Simulation summary

[hybrid DFT (HSE06)] tetragonal Ta-W-V compound Ta2WV (P4/mmm): computed band gap Eg = 0.00 eV